Calculated properties

1. CdSn3Se4 in R-3m, R3m order with 25% unlike pairs: SOGGA (remark: doubtful: it includes the strain energy of another functional's geometry) formation energy -0.4 eV/atom
2. Ti2Rh2Co2ZnAl in Imma: GGA-PBEsol DOS within ~0.4 eV of E_F 0.575 states/eV per atom, modulus of rigidity (Hill average) 76.27 GPa, Young's modulus E in the Hill approximation 203.9 GPa, frequency of the highest optical mode at Γ in the computed cell 392.9 cm^-1, relative energy E_rel (reference: P-4m2 ordering) -12.07 meV atom⁻¹, ν_H 0.337
3. beta-germanium nitride in P63/m, no. 176, (11-20) in-plane biaxial strain of +3%, no out-of-plane cell relaxation: GGA-PBEsol hole effective mass (harmonic mean over directions) 1.511 m_0, strain energy 28.62 meV atom⁻¹, average in-plane stress (σ_xx + σ_yy)/2 (tensile > 0) 11.85 GPa
4. Mg3Al2O6 in R3m, no. 160: SevenNet-l3i5 (machine-learned potential) mean atomic volume 11 A^3/atom
5. double perovskite Ba2CdWO6 in Fm-3m: MACE-MPA-0 (machine-learned potential) modulus of rigidity (Hill average) 48.85 GPa, Young's modulus E in the Hill approximation 127.7 GPa, elastic constant C11 178.0 GPa, elastic constant C12 76.04 GPa, elastic constant C44 47.48 GPa, ν_H 0.307
6. GeO2 in C2/m: HSE smallest separation between any germanium atom and another atom 1.717 angstrom
7. CH4N2Se in Pmc21, no. 26: evGW0@r²SCAN calculated minimum direct energy gap 5.694 eV
8. tetragonal calcium titanate: rigid-ion Morse (force field) wavenumber of the lowest-lying optical phonon at the Brillouin zone centre (negative if imaginary) -94.69 cm^-1
9. FeTi2Si2 in C2/m, no. 12, (001)-plane biaxial strain: -1%: r²SCAN a 9.229 angstrom, cell parameter along the b axis 3.732 angstrom, c 8.939 angstrom, density ρ 5.054 g cm⁻³, ⟨d_NN⟩ 2.357 angstrom, d_min(Fe–first shell) 2.177 angstrom
10. AgGe in P6/mmm, no. 191: GGA-PBEsol (remark: doubtful) DOS within ~0.2 eV of E_F 0.454 states/eV per atom
11. Zr5PtFe4 in P4/mmm, no. 123, alternating spin-up and spin-down (100) planes: r²SCAN (remark: doubtful: it includes the strain energy of another functional's geometry) energy relative to the ferromagnetically initialized state 46.82 meV per Fe atom
12. IrRhSi2 in P21/m, no. 11, (010)-plane biaxial strain: +1%: r²SCAN maximum distance from Ir to its first-shell neighbors 3.111 angstrom, out-of-plane strain ε_⊥ for the (010) orientation -1.454 %